First-principles data

C vacancy (V_C) near the SiO2/4H-SiC(1-100) interface, depth 0.2 Å on the 4H-SiC side of interface 1, 1O+3Si coordination by HISS (remark: one site in one model; one charge is only metastable; the defect moves or rebonds away from this site; its rebonding leaves an atom further out short of a bond; not converged with the cell's size; the same calculation in HSE06 missed its lab check) => E(0/-2) − E_V in terms of the 4H-SiC valence band edge 4.26 eV, E(-1/-2) − E_V in terms of the 4H-SiC valence band edge 4.25 eV